First-principles data

cubic Ni$_2$Mg in Fd$\bar{3}$m, no. 227 was studied in SCAN+rVV10, where its formation energy from the elements equals -0.2 eV per atom. In the lab, Ni2Mg (P63/mmc) shows a formation enthalpy of -55.2 kJ/mol, or -0.191 eV/atom.